Q: What does rev-vdW-DF2 give for a 2D form of γ-H₄NBr [P4/nmm] (2L)?
A: The ionization energy is 7.3 eV.